Relaxed structures from a DFT study of the reaction O-Zr(NEtMe)3* + H2S → O-Zr(NEtMe)2(SH)* + HNEtMe (co-reactant's ligand exchange; following O-H* + Zr(NEtMe)4 → O-Zr(NEtMe)3* + HNEtMe; the grafted Zr is bonded to one O and one OH of the surface) on α-cristobalite SiO2(101) with 4.9 single silanols per nm²

They can include metastable forms, forms that only their symmetry keeps from distorting, and reference structures, such as a clean host or a free molecule. Many lattices were held, and may come from another functional. Learned potentials proposed many of the starting structures, and made any amorphous part.

A slab (6 C, 32 H, 2 N, 64 O, 1 S, 32 Si and 1 Zr atoms), relaxed in r2SCAN+rVV10 with the first 40 atoms held:
138
Lattice="12.8567 0 0 -2.0524 12.6918 0 0 0 27.5" pbc="T T F"
H 7.08 2.814 6
H 3.353 5.987 6
H -0.375 9.16 6
H 8.755 12.333 6
H 1.73 0.184 6.474
H 10.859 3.357 6.474
H 7.132 6.53 6.474
H 3.405 9.703 6.474
O 5.86 1.102 7.332
O 2.133 4.275 7.332
O 11.262 7.448 7.332
O 7.535 10.621 7.332
Si 6.589 2.542 7.355
Si 2.862 5.715 7.355
Si -0.866 8.888 7.355
Si 8.264 12.061 7.355
Si 2.254 0.295 7.843
O 9.267 0.518 7.773
Si 11.383 3.467 7.843
O 5.539 3.691 7.773
Si 7.656 6.64 7.843
O 1.812 6.864 7.773
Si 3.929 9.813 7.843
O 10.941 10.037 7.773
O 0 2.816 7.898
O 9.129 5.989 7.898
O 5.402 9.162 7.898
O 1.675 12.335 7.898
Si 5.232 0.017 8.345
O 2.383 1.84 8.29
Si 1.505 3.19 8.345
O 11.512 5.013 8.29
Si 10.634 6.363 8.345
O 7.785 8.186 8.29
Si 6.907 9.536 8.345
O 4.058 11.358 8.29
O 7.806 2.577 8.414
O 4.078 5.75 8.414
O 0.351 8.923 8.414
O 9.481 12.096 8.414
Si 1.651 8.063 8.848
Si 9.107 1.719 8.856
O 10.408 2.676 8.865
Si 5.379 4.894 8.852
O 6.681 5.85 8.864
O 2.951 9.022 8.865
Si 10.78 11.237 8.855
O -0.775 12.194 8.865
O 5.218 0.651 9.833
O 1.514 3.838 9.818
O 10.657 7.01 9.821
O 6.926 10.193 9.819
O 1.465 7.435 10.323
O 8.929 1.153 10.363
O 5.197 4.329 10.354
O 10.585 10.661 10.352
O 0.062 2.175 11.246
O 9.186 5.354 11.228
O 5.424 8.554 11.205
Si 4.542 0.459 11.288
Si 0.832 3.602 11.255
Si 9.971 6.771 11.255
Si 6.238 9.953 11.251
O 1.673 11.755 11.302
O 3.575 1.708 11.627
O -0.201 4.806 11.572
O 8.948 7.98 11.576
O 5.23 11.169 11.592
Si 9.393 1.377 11.903
Si 5.663 4.576 11.886
Si 1.922 7.695 11.854
Si 11.058 10.865 11.891
O 3.395 7.098 12.149
O 2.039 9.271 12.145
O -0.339 10.24 12.146
O 10.861 0.773 12.183
O 7.125 3.953 12.159
O 5.801 6.151 12.227
O 9.495 2.943 12.277
O -1.683 12.434 12.262
O 5.734 0.47 12.394
Si 12.419 1.133 12.393
O 1.983 3.655 12.384
Si 8.673 4.328 12.383
O 11.122 6.795 12.394
Si 4.938 7.509 12.353
O 7.388 9.955 12.39
Si 1.213 10.642 12.402
Si -0.409 5.927 12.726
Si 8.716 9.092 12.733
Si 5 12.302 12.722
O 8.331 0.585 12.842
Si 3.326 2.836 12.774
O 4.591 3.844 12.843
O 0.863 6.923 12.807
O 9.982 10.092 12.83
O 8.916 5.037 13.833
O 5.185 8.216 13.807
O -0.175 1.809 13.854
O 1.542 11.181 13.866
O -0.741 5.202 14.149
H 6.098 8.17 14.131
O 8.36 8.351 14.143
H 0.744 1.795 14.167
O 2.977 2.188 14.212
H 9.822 4.984 14.173
O 4.664 11.547 14.154
H -0.353 4.333 14.305
H 8.706 7.458 14.271
H 5.004 10.645 14.262
H 2.377 8.399 14.666
H 3.733 1.876 14.77
H -0.977 10.583 15.077
H 10.707 11.864 15.433
H 2.168 0.109 15.48
Zr 2.567 11.455 15.567
C 2.162 8.177 15.715
H 1.947 7.109 15.789
C -1.334 11.267 15.853
S 5.379 1.171 15.98
H 1.257 8.723 16.005
H 4.225 7.972 16.279
C -0.197 12.168 16.322
N 3.651 9.978 16.462
C 3.347 8.564 16.579
H 11.111 10.672 16.671
H 5.744 9.829 16.775
N 0.972 11.44 16.816
H 4.564 1.352 17.03
H 1.497 0.169 17.102
H 5.049 11.43 17.093
C 4.86 10.353 17.175
H 3.147 8.313 17.635
H -0.036 10.022 18.035
C 0.753 10.786 18.087
H 4.791 10.108 18.246
H 1.671 10.296 18.418
H 0.454 11.51 18.861

A slab (6 C, 32 H, 2 N, 64 O, 1 S, 32 Si and 1 Zr atoms), relaxed in r2SCAN+rVV10 with the first 40 atoms held:
138
Lattice="12.8567 0 0 -2.0524 12.6918 0 0 0 27.5" pbc="T T F"
H 7.08 2.814 6
H 3.353 5.987 6
H -0.375 9.16 6
H 8.755 12.333 6
H 1.73 0.184 6.474
H 10.859 3.357 6.474
H 7.132 6.53 6.474
H 3.405 9.703 6.474
O 5.86 1.102 7.332
O 2.133 4.275 7.332
O 11.262 7.448 7.332
O 7.535 10.621 7.332
Si 6.589 2.542 7.355
Si 2.862 5.715 7.355
Si -0.866 8.888 7.355
Si 8.264 12.061 7.355
Si 2.254 0.294 7.843
O 9.266 0.518 7.774
Si 11.383 3.467 7.843
O 5.539 3.691 7.774
Si 7.656 6.64 7.843
O 1.812 6.864 7.774
Si 3.929 9.813 7.843
O 10.942 10.037 7.774
O 0 2.816 7.898
O 9.129 5.989 7.898
O 5.402 9.162 7.898
O 1.675 12.335 7.898
Si 5.232 0.017 8.345
O 2.383 1.84 8.29
Si 1.505 3.19 8.345
O 11.512 5.013 8.29
Si 10.634 6.363 8.345
O 7.785 8.186 8.29
Si 6.907 9.536 8.345
O 4.058 11.358 8.29
O 7.806 2.577 8.414
O 4.078 5.75 8.414
O 0.351 8.923 8.414
O 9.48 12.096 8.414
Si 1.651 8.063 8.849
Si 9.108 1.719 8.855
O 10.408 2.677 8.867
Si 5.379 4.894 8.853
O 6.681 5.85 8.865
O 2.952 9.022 8.866
Si 10.781 11.238 8.855
O -0.775 12.195 8.865
O 5.216 0.659 9.831
O 1.511 3.845 9.815
O 10.653 7.011 9.822
O 6.931 10.19 9.82
O 1.466 7.441 10.327
O 8.933 1.146 10.36
O 5.198 4.328 10.357
O 10.588 10.659 10.351
O 9.178 5.366 11.238
O 5.43 8.552 11.215
Si 4.54 0.463 11.286
O 0.059 2.189 11.252
Si 0.832 3.615 11.254
Si 9.969 6.781 11.259
Si 6.243 9.951 11.252
O 1.678 11.756 11.292
O 3.57 1.704 11.639
O -0.197 4.821 11.574
O 8.952 7.994 11.583
O 5.233 11.17 11.585
Si 9.4 1.378 11.897
Si 5.664 4.571 11.891
Si 1.925 7.702 11.857
Si 11.064 10.873 11.889
O 2.046 9.278 12.15
O -0.334 10.245 12.148
O 10.866 0.775 12.186
O 7.126 3.949 12.166
O 5.798 6.145 12.235
O 3.396 7.1 12.153
O -1.674 12.443 12.248
O 9.501 2.946 12.26
O 5.738 0.473 12.387
Si 12.425 1.138 12.395
O 1.991 3.673 12.374
Si 8.675 4.328 12.385
O 11.12 6.803 12.398
Si 4.939 7.505 12.361
O 7.39 9.964 12.395
Si 1.218 10.649 12.4
Si -0.407 5.94 12.731
Si 8.721 9.107 12.739
Si 5.005 12.305 12.71
O 8.332 0.595 12.839
Si 3.32 2.84 12.78
O 0.863 6.937 12.814
O 9.986 10.108 12.832
O 4.598 3.832 12.851
O 8.921 5.011 13.845
O 5.184 8.208 13.817
O -0.168 1.802 13.86
O 1.549 11.202 13.858
H 6.096 8.159 14.144
H 0.754 1.802 14.166
O 2.944 2.206 14.215
H 9.832 4.968 14.173
O -0.745 5.218 14.153
O 8.366 8.378 14.154
O 4.677 11.563 14.15
H -0.318 4.373 14.339
H 8.758 7.512 14.321
H 5.018 10.663 14.27
H 2.354 8.467 14.696
H 3.671 1.929 14.829
H -0.969 10.572 15.116
H 6.237 1.432 15.191
H 2.125 0.133 15.412
H 10.687 11.833 15.447
Zr 2.579 11.516 15.55
C 2.143 8.261 15.75
H 1.918 7.196 15.837
C -1.331 11.274 15.873
H 1.245 8.819 16.037
S 5.254 1.233 16.087
H 4.205 8.036 16.31
C -0.213 12.225 16.286
N 3.657 10.052 16.475
C 3.336 8.644 16.606
H -1.712 10.699 16.72
H 5.751 9.882 16.775
N 0.981 11.55 16.794
H 1.474 0.249 17.04
H 5.072 11.493 17.086
C 4.875 10.418 17.176
H 3.135 8.406 17.665
H 0.02 10.196 18.117
C 0.802 10.969 18.108
H 4.81 10.183 18.249
H 1.733 10.506 18.441
H 0.515 11.733 18.845

A slab (6 C, 32 H, 2 N, 64 O, 1 S, 32 Si and 1 Zr atoms), relaxed in r2SCAN+rVV10 with the first 40 atoms held:
138
Lattice="12.8567 0 0 -2.0524 12.6918 0 0 0 27.5" pbc="T T F"
H 7.08 2.814 6
H 3.353 5.987 6
H -0.375 9.16 6
H 8.755 12.333 6
H 1.73 0.184 6.474
H 10.859 3.357 6.474
H 7.132 6.53 6.474
H 3.405 9.703 6.474
O 5.86 1.102 7.332
O 2.133 4.275 7.332
O 11.262 7.448 7.332
O 7.535 10.621 7.332
Si 6.589 2.542 7.355
Si 2.862 5.715 7.355
Si -0.866 8.888 7.355
Si 8.264 12.061 7.355
Si 2.254 0.295 7.843
O 9.267 0.518 7.773
Si 11.383 3.467 7.843
O 5.539 3.691 7.773
Si 7.656 6.64 7.843
O 1.812 6.864 7.773
Si 3.929 9.813 7.843
O 10.941 10.037 7.773
O 0 2.816 7.898
O 9.129 5.989 7.898
O 5.402 9.162 7.898
O 1.675 12.335 7.898
Si 5.232 0.017 8.345
O 2.383 1.84 8.29
Si 1.505 3.19 8.345
O 11.512 5.013 8.29
Si 10.634 6.363 8.345
O 7.785 8.186 8.29
Si 6.907 9.536 8.345
O 4.058 11.358 8.29
O 7.806 2.577 8.414
O 4.078 5.75 8.414
O 0.351 8.923 8.414
O 9.481 12.096 8.414
Si 9.109 1.721 8.852
O 10.408 2.678 8.867
Si 5.378 4.892 8.853
O 6.68 5.85 8.866
Si 1.65 8.063 8.85
O 2.954 9.02 8.867
Si 10.783 11.238 8.854
O -0.775 12.197 8.866
O 5.224 0.686 9.812
O 1.525 3.836 9.821
O 10.658 7.008 9.822
O 6.902 10.17 9.834
O 5.196 4.306 10.349
O 1.445 7.462 10.335
O 8.944 1.145 10.357
O 10.599 10.657 10.351
O 9.179 5.359 11.232
O 1.734 11.706 11.221
Si 4.548 0.441 11.254
O 0.08 2.173 11.251
Si 0.855 3.596 11.263
Si 9.976 6.77 11.258
O 5.464 8.528 11.295
Si 6.259 9.936 11.294
O 3.542 1.644 11.632
O -0.171 4.803 11.587
O 8.962 7.982 11.586
O 5.249 11.146 11.662
Si 9.426 1.379 11.888
Si 5.666 4.525 11.884
Si 1.928 7.688 11.865
Si 11.091 10.862 11.883
O 7.137 3.911 12.15
O 3.392 7.053 12.106
O -0.297 10.248 12.129
O 10.887 0.767 12.18
O 5.79 6.093 12.243
O 2.069 9.256 12.203
O 5.751 0.478 12.34
O 9.531 2.947 12.251
O -1.653 12.43 12.255
Si 12.446 1.125 12.395
O 2.009 3.633 12.392
Si 8.681 4.314 12.374
O 11.131 6.785 12.393
Si 4.927 7.45 12.389
O 7.434 9.968 12.406
Si 1.258 10.647 12.368
Si -0.398 5.925 12.737
Si 8.754 9.095 12.749
Si 5.018 12.335 12.726
O 8.358 0.606 12.836
Si 3.326 2.773 12.787
O 4.615 3.754 12.841
O 0.871 6.924 12.828
O 10.03 10.085 12.83
O 8.912 4.996 13.838
O 1.591 11.293 13.793
O -0.145 1.787 13.862
O 5.078 8.069 13.885
H 0.783 1.793 14.152
O 2.96 2.118 14.213
H 9.824 4.961 14.166
O -0.75 5.203 14.156
H 5.976 8.141 14.238
O 8.424 8.368 14.167
O 4.607 11.759 14.21
H 6.043 1.686 14.349
H -0.327 4.356 14.339
H 8.76 7.473 14.297
H 3.623 1.69 14.837
H 5.183 11.208 14.765
H -0.934 10.271 15.076
C 5.898 1.881 15.41
H 10.661 11.481 15.36
H -0.018 12.588 15.361
H 5.642 2.945 15.496
Zr 2.496 11.684 15.53
H 3.947 9.184 15.8
C -1.343 10.968 15.813
H 6.856 1.727 15.927
N 4.836 1.035 15.973
C -0.28 11.973 16.236
H 3.921 3.56 16.729
S 4.122 10.146 16.73
H 11.142 10.391 16.663
N 0.941 11.37 16.776
H 2.555 2.454 16.892
H -0.692 12.676 16.98
C 4.47 1.529 17.319
C 3.526 2.726 17.314
H 4.005 0.715 17.881
H 5.395 1.794 17.854
H 0.055 9.922 18.047
C 0.759 10.763 18.077
H 3.368 3.081 18.336
H 1.713 10.386 18.447
H 0.365 11.496 18.799
